First-principles data

We ran r2SCAN+rVV10 on the reaction C-H* + RuO4 → C-(RuO4·H)* at a full inhibitor layer of (dimethylamino)dimethyl(octyl)silane (bound by SiMe2(nOct)(NMe2) + H* → SiC10H23* + C2H7N; 0.7 per nm²) on SiOCH, modeled as methylated amorphous SiO2 with 2.8 Si-CH3 and 1.4 OH per nm² (lateral cell area: 1.45 nm²) (remark: an unconfirmed saddle; one patch of a glass that a learned potential made; the slab may have a lower form) and found that its d_TS(H–O), reacting atoms is 1.11 Å, its d_TS(O–C), reacting atoms is 2.31 Å and its d_TS(C–H), reacting atoms is 1.48 Å.
When V_O + 1H defect complex in low-density a-InGaZnO4, ρ = 5.53 g cm⁻³ (H attached to In (1.81 Å) and a second In (2.08 Å), 2.61 Å from the closest O, charge state q = +1) is calculated with r²SCAN (remark: a learned potential made the glass; this method's wavenumbers just missed their lab check), the ω_max of H (harmonic) is 1522 cm⁻¹ and the net charge on H by Bader partitioning is -0.43 e.